| Formula | Space group | Functional | Remark | Spin-summed Fermi surface area [Å⁻²] | Fermi velocity averaged over the Fermi surface [×10⁵ m/s] | DOS at EF [states/(eV atom)] |
|---|---|---|---|---|---|---|
| SrAg₂Ge₂ | #139 | GGA-PBEsol | not checked against measurements | 20.7 | 9.00 | 0.304 |
| scandium digermanide | #63 | HSE | not checked against measurements | 23.8 | 9.46 | 0.316 |
| TiPt₈ | #139 | TASK | not checked against measurements | 40.1 | 5.75 | 0.914 |
| CaAg₂Ge₂ | #139 | r²SCAN | not checked against measurements | 19.5 | 9.35 | 0.268 |